DFT-PBEsol run on La₆YS₈ (I4/mmm), neutral lanthanum-site vacancy (VLa), 30-atom cell, chemical potentials of the pure elements (remark: doubtful) finished: formation enthalpy = 3.1 eV
DFT-HSE06 run on BaZn₂Al (R3̄m), neutral zinc antisite on the aluminum site (ZnAl), 32-atom cell, chemical potentials of the pure elements (remark: doubtful: it includes the strain energy of another functional's geometry) finished: formation enthalpy = 0.0 eV
rMS-RPBEl run on Hf₂Pd₂Cu₂InGa (P4̄m2), neutral hafnium-site vacancy (VHf) (14-fold site), 32-atom cell, chemical potentials of the pure elements (remark: doubtful: it includes the strain energy of another functional's geometry) finished: formation enthalpy = 1.7 eV
r²SCAN+SOC run on Y₆AlTe₂ (P6̄2m), neutral interstitial yttrium (Yᵢ), 27-atom cell, chemical potentials of the pure elements (remark: doubtful: it includes the strain energy of another functional's geometry) finished: formation enthalpy = 2.4 eV
DFT-HSE06 run on BaO₂F (R3m), neutral interstitial fluorine (Fᵢ), 32-atom cell, chemical potentials of the pure elements (remark: doubtful: it includes the strain energy of another functional's geometry) finished: formation enthalpy = -3.1 eV
WC run on Cd3Zn2S2Te3 (Cm), neutral H interstitial, 30-atom cell, from the pure elements (remark: doubtful: it includes the strain energy of another functional's geometry) finished: formation enthalpy = 0.9 eV
MACE-MPA-0 (machine-learned potential) run on LiLa2ReO6 (P21/c), neutral O vacancy (site 2 of 3), 40-atom cell, from the pure elements finished: formation enthalpy = 5.0 eV
DFT-r2SCAN run on Hf₃FeCo₂ (P3̄m1), neutral cobalt-site vacancy (VCo) (site 3 of 3), 36-atom cell, chemical potentials of the pure elements finished: formation enthalpy = 2.0 eV
PET-OMat-S (machine-learned potential) run on Ag₂CuAl (P2/m), neutral carbon in an interstitial position (Cᵢ), 32-atom cell, chemical potentials of the pure elements finished: formation enthalpy = 2.2 eV
DFT-PBEsol run on Fr₂NiF₆ (Fm3̄m), neutral interstitial fluorine (Fᵢ), 36-atom cell, chemical potentials of the pure elements (remark: doubtful: the cell's symmetry or starting geometry may have kept it from a lower structure) finished: formation enthalpy = 1.0 eV
DFT-HSE06 run on In₄Ga₄P₃As₅ (Pm), neutral arsenic antisite on the indium site (AsIn) (site 4 of 4), 32-atom cell, chemical potentials of the pure elements (remark: doubtful: it includes the strain energy of another functional's geometry) finished: formation enthalpy = 1.8 eV
OFR2 run on Nb₄NiInC₂ (P6̄m2), neutral interstitial niobium (Nbᵢ), 32-atom cell, chemical potentials of the pure elements (remark: doubtful: it includes the strain energy of another functional's geometry) finished: formation enthalpy = 6.9 eV